{"formula": "In5As3S3", "sg": "Pmm2", "xc": "r²SCAN", "volume [Å³ per atom]": 28.6}
{"formula": "Bi2Se", "sg": "P-3m1, No. 164", "xc": "r2SCAN+rVV10", "volume [Å³ per atom]": 31.7}